First-principles data

| compound | symmetry | system | theory | density of states within about 0.4 eV of the Fermi energy [states/eV per atom] |
|---|---|---|---|---|
| TiAg$_{2}$Cu$_{3}$Al$_{4}$ | Cm | neutral Ag vacancy defect (VAg) (13-fold site), cell size N$_{atoms}$ = 30 | DFT (PBEsol) | 0.526 |